Formula	Symmetry	Case	Theory	Remark	Result
4H-SiC(0001), with one H on each top Si atom, after replacing 3.1 H per nm² by F	-	surface unit cell of 0.98 nm²	r²SCAN+rVV10	on the hexagonally stacked one of this polytype's two terraces	mean net atomic charge (Bader) of added F with 1 Si neighbours -0.88 e; d(F-Si), mean for added F bonded to 1 Si 1.601 Å
amorphous Al2O3 between TaN(001) electrodes with 4.8 more O per nm²	-	Ta atom (bonded to 1 O at 2.02 Å and 5 N at 2.14 to 2.34 Å; bonded to the added O; 4.3 Å into the electrode from the electrode's outer plane) at interstitial O (3.3 Å into the electrode from the electrode's outer plane) in a stack	PBEsol ΔSCF on r²SCAN geometries	atoms' shifts narrowly missed their lab check; one small model of the interface; the stack has a lower, rebuilt form; includes a wider rearrangement of the stack	Ta 4f core-level shift relative to the same atom in the defect-free structure 0.06 eV; initial-state part of the defect-induced Ta 4f BE shift (same atom, with vs. without the defect) 0.07 eV; final-state relaxation contribution to the Ta 4f BE shift vs. the same atom with no defect -0.01 eV
LaF3(0001)	-	reaction La* + 3 F* + 3 SiBr4(g) → La vacancy + LaBr3(g) + 3 SiFBr3(g) at a top La atom (originally bonded to 9 F), 1.33 nm² cell	ωB97M-V//r²SCAN+rVV10	r2SCAN+rVV10 missed its lab check on which materials etch	ΔE_rxn per atom removed (overall reaction) 4.87 eV
amorphous SiO2 with a surface OH density of 4.1 nm⁻²	-	N atom (in C10H31N5Ta; bonded to H, 2 C and Ta) of reacted Ta(NMe2)5 (turned into C10H31N5Ta (with H from the slab, on O)), coverage 0.69 × 10¹⁴ cm⁻²	PBEsol ΔSCF on r²SCAN+rVV10 geometries	its lab check passed, but had no case like this; one small patch, and a learned potential made the glass; the surface is metastable, as it has a lower form; other products may be lower	N 1s binding energy (referenced to the vacuum level of the adsorbate-free surface, calibrated to one measured line) 404.94 eV
diamond-cubic germanium	-	Ti_i diffusion, path: the lowest for long-range travel, charge +1	r2SCAN meta-GGA	-	E_mig 1.21 eV
a-InGaO (In:Ga = 2:1)	-	Ga atom (bonded to 4 O; 2.28 Å from the defect) at interstitial H (charge -1; as H on metal; nearest metals In at 1.8 Å, In at 2.2 Å, Ga at 2.3 Å, In at 2.6 Å and Ga at 3.5 Å)	LAK on r²SCAN geometries	such values missed their lab check; a learned potential made the glass; usually not the lowest form at this charge	⁷¹Ga QCC (C_Q) 33.9 MHz
free pair of neutral silicon and rubidium atoms	-	vs. E_cm, classical scattering on the repulsive part of V(r), lowest state found	scalar-relativistic MP2	not checked against measurements	diffusion cross-section Q⁽¹⁾ at E = 100 eV 4.00 Å²; diffusion cross-section Q⁽¹⁾ at E = 300 eV 2.22 Å²; diffusion cross-section Q⁽¹⁾ at E = 1000 eV 1.05 Å²; diffusion cross-section Q⁽¹⁾ at E = 3000 eV 0.490 Å²
diamond cubic Si	Fd-3m	interstitial N, charge +1, C2v symmetry, local vibrational mode: the highest of 2, mainly a stretch of Si-N	RPBE at r²SCAN's lattice	-	ω_harm (64-site cell, 1 k-point) 846 1/cm
gas-phase dissociative ionization e⁻ + LaH(vinyl)2 → La(vinyl)2⁺ + H + 2 e⁻	-	-	ωB97M-V//ωB97X-D3(BJ)	not checked against measurements	thermochemical threshold E_th(0 K) 7.79 eV
a-C:H (36% H) containing one added Cu atom	-	charge state +1, averaged over cells	r2SCAN meta-GGA	the glass is a bond-switching model	Bader charge on the copper (Cu) atom at the migration transition state 0.65 e; total magnetic moment at the transition state of migration 0 μ_B; distance from Cu to its nearest atom at the transition state of migration 1.88 Å; deformation energy of the glass at the diffusion transition state -0.26 eV
Ni(CO) adsorbed on the Ni(111) surface	-	-	r²SCAN+rVV10//rev-vdW-DF2	the same calculation in rev-vdW-DF2 missed its lab check	ΔE_form (ref. Ni(s), CH4(g), H2O(g), H2(g)) 2.19 eV
Sc:Hf0.5Zr0.5O2 in the antipolar Pbca phase, 6.25 cation% Sc, with compensating V_O on 1.56% of O sites	-	+1% biaxial strain relative to the polar phase's (111) plane, lowest-energy orientation for this phase, one Hf15Zr15Sc2O63 SQS cell	DFT-LDA	not checked against measurements	short lattice constant of the pseudocubic cell 4.994 Å; b_pc (a_pc ≤ b_pc ≤ c_pc) 5.053 Å; pseudocubic long-axis length 5.201 Å
free pair of neutral potassium and ruthenium atoms	-	lowest state found, referenced to the free atoms	scalar-relativistic CCSD(T)	not checked against measurements	potential energy of interaction with the atoms 2.4 Å apart -0.540 eV; potential energy of interaction with the atoms 2.6 Å apart -0.946 eV
the gas-phase ion-pair formation e⁻ + AlMe3(NCMe) → AlMe3⁻ + MeCN⁺ + e⁻	-	NCMe: acetonitrile	CCSD(T)//ωB97X-D3(BJ)	not checked against measurements	thermochemical threshold E_th(0 K) 12.90 eV
single Ga atom on freestanding pristine monolayer HfS2 in the 1T phase	-	-	r²SCAN+rVV10	this method missed its lab check; may not be converged	saddle-point energy for passing through, measured from the free-atom limit 2.09 eV; relative energy of the pass-through transition state (zero: Ga atom in its bulk) 5.13 eV
splitting of adsorbed H2 into 2 adsorbed hydrogen atoms on the silicon-terminated (112) face of tetragonal MoSi2 already carrying 9.7 hydrogen atoms per square nanometer	-	1.24 nm² surface supercell	optB88-vdW//rev-vdW-DF2	the same calculation in rev-vdW-DF2 missed its lab check on clean surfaces' barriers; the surface itself rearranges; the barrier may be too high, as the path starts above the reactants' lowest state; the layer rearranges into a higher form than its reference, and a lower one may exist; DFT didn't follow the whole path	E_TS − E(separately adsorbed products) 1.21 eV
zinc-blende AlAs	F-43m	O on As's site next to Si on Al's site, charge +1, C3v symmetry, local vibrational mode: the highest of 5, 2-fold degenerate	HSE06 at r²SCAN's lattice	-	ω_harm (64-site cell, 1 k-point) 480 1/cm
OH-terminated amorphous Al2O3 (7.2 OH nm⁻²)	-	reaction [C5H7O2]* + Mo(C6H6)2 → [C5H7O2]Mo(C6H6)* + C6H6 at a full inhibitor layer of acetylacetone (enol) (bound by Hacac + OH* → C5H7O2* + H2O; 3.6 per nm²), less one molecule per cell,, 1.11 nm² surface unit cell	rev-vdW-DF2//r²SCAN+rVV10	not checked against measurements; a lower path may exist; an unconfirmed saddle; one patch of a glass that a learned potential made; the slab has a lower form	E_a from the adsorbed state 2.35 eV
non-crystalline SiOCN with 11 atom % H (represented by Si40O40N18C10H14)	-	reaction Si-N + HCl → Si-Cl + H-N of one molecule with one Si-N bond, at one 1.75 Å Si–N bond selected for a low-energy product, attacked Si coordinated by 2 O and 2 N, leaving N by 3 Si at 125° and 126° to that bond	r²SCAN on r²SCAN+rVV10 geometries	barely checked against measurements; the glass is a bond-switching model; probably about 0.2 eV too low, to judge by coupled cluster on molecules; the highest of 2 saddles	transition-state energy relative to the gas-phase molecule and pristine glass 0.66 eV; activation energy relative to the molecule's lowest-energy state next to the bond 0.91 eV
initially clean Pd(110) after adsorption of 7.0 Cl atoms per nm²	-	reaction 1/2 Cl2(g) → Cl(surface), surface unit cell of 0.86 nm²	rev-vdW-DF2//r²SCAN+rVV10	r2SCAN+rVV10 missed its lab check; its electronic state is in doubt; r2SCAN+rVV10's magnetism here may be an artefact	mean reaction energy between zero coverage and this coverage -1.77 eV; interval-averaged reaction energy (coverage from 4.7/nm² to the current coverage) -1.46 eV
gaseous Ni(acac)2	-	acac: acetylacetonate	PBE0-D3(BJ)	a ground state's spin is unsure	d(Ni-O), central atom to ligand 1.857 Å; intrinsic atomic orbital charge of the central Ni atom 1.10 e; q_Bader of the central Ni 1.18 e
monoclinic (P21/c) Hf0.5Zr0.5O2 with Ho on 6.25% of the cation sites and compensating vacancies on 1.56% of the O sites	-	stress-free, one quasi-random Hf15Zr15Ho2O63 cell	r²SCAN+rVV10	-	CN_eff(Ho) 6.8; d_mean(Ho), bond length 2.268 Å; CN_eff(Hf) 6.6; d_mean(Hf), bond length 2.123 Å; CN_eff(Zr) 6.6; d_mean(Zr), bond length 2.138 Å
isolated slab with 2 metal-atom layers built from bulk ferroelectric Pca21 Hf0.5Zr0.5O2 in the (010) orientation	-	P ∥ c, alt. Hf/Zr planes, O swapped for 2 F on both sides, 2× per side per 27 Å²	PBEsol on r²SCAN+rVV10 geometries	not checked against measurements; it may have no barrier to the lower form; only metastable	E_surf (mean of both faces, relative to the crystal and free HF and H2O at 0 K) -0.86 J/m^2; E − E_ref (ref.: bulk monoclinic P21/c with isolated HF and H2O at 0 K) -654.8 meV per cation; absolute vacuum-level difference between the two surfaces 0.00 eV
gaseous [ZnH(SH)]2	-	-	PBE0-D3(BJ)	-	dipole moment μ 0.27 D; HOMO level -7.71 eV; calculated HOMO–LUMO gap 6.41 eV; ZPE 84.4 kJ/mol; molar entropy under standard conditions of pressure, 298 K 375 J/(mol K); wavenumber of the strongest IR-active mode in the harmonic approximation 1932 1/cm
D023-ZrGa3	#139	at the r2SCAN equilibrium geometry	r2SCAN meta-GGA	-	areal ballistic conductance for transport normal to the (001) plane 0.296 ×10¹⁵ S/m²; areal ballistic conductance for transport normal to the (100) plane 0.456 ×10¹⁵ S/m²; areal ballistic conductance for transport normal to the (110) plane 0.461 ×10¹⁵ S/m²; areal ballistic conductance for transport normal to the (101) plane 0.453 ×10¹⁵ S/m²; areal ballistic conductance for transport normal to the (111) plane 0.458 ×10¹⁵ S/m²
TiN(111), with a full layer of O in the places of the next N, and H on one O in three	-	C atom (in C5H14AlO; bonded to 3 H and Al; one of 2 alike) of reacted AlMe2(OiPr) (turned into C5H14AlO (with H from the slab, on O)), coverage 1.08 per nm²	RPBE ΔSCF on r²SCAN+rVV10 geometries	not checked against measurements; an idealized termination; other products may be lower; the hole is probably overscreened in this small cell	C 1s core-level shift (CLS) with respect to carbon bonded to 3 H and one Al in the free dimethylaluminium isopropoxide molecule, after adding the work function of the surface without the adsorbate -1.77 eV
Li interstitial in a-La2Si2O7	-	ε_F = E_g/2, referenced to the VBM	r²SCAN+rVV10 on r²SCAN geometries	not checked against measurements; a learned potential made the glass	most stable charge state 1 e
H-decorated In vacancy near the interface of amorphous HfO2 on amorphous In2O3	-	z = 3.0 Å into amorphous In2O3, with z = 0 at interface 1	HSE06 hybrid DFT	one site in one model; includes a wider rearrangement of the stack; a broken-symmetry spin state; its depth differs with its charge; not checked against measurements	binding energy E_b referenced to an isolated H atom, positive for a bound state, with the defect charge unchanged at +3 4.59 eV; binding energy E_b referenced to an isolated H atom, positive for a bound state, with the defect charge unchanged at +2 4.66 eV
B33 ZrAl	-	-	RPBE	not checked against measurements	total Fermi surface area, summed over both spins 23.2 Å⁻²; average Fermi velocity 4.84 ×10⁵ m/s; density of states at the Fermi level 0.660 states/(eV atom)
gas-phase reaction HfCl3(NHEt) → HfHCl3 + HN=CHMe	-	-	transition-state theory on r²SCAN-D4//PBE0-D3(BJ)	not checked against measurements; the saddle lies below the separated products	base-10 logarithm of the high-pressure limiting rate constant (in s⁻¹) at 200 °C -6.7; base-10 logarithm of the high-pressure limiting rate constant (in s⁻¹) at 300 °C -2.3; base-10 logarithm of the high-pressure limiting rate constant (in s⁻¹) at 400 °C 0.0
TiO2(101) (anatase, clean surface)	-	ordered monolayer of the thiol C12H23F3S (R-SH → RS* + H*, R = 12,12,12-trifluorododecyl, H* on a surface anion), grafting density 2.58 molecules/nm², 1 per simulation cell	optB88-vdW on rev-vdW-DF2 geometries	not checked against measurements; protons moved, so the layer isn't quite the equation's product	reaction energy per molecule relative to the uncoated surface and gas-phase molecules (negative = favorable) -2.33 eV
WO2Br2⁻(g) → WO2Br(g) + Br⁻(g)	-	-	ωB97M-V//ωB97X-D3(BJ)	not checked against measurements	reaction energy for dissociation at 0 K 3.03 eV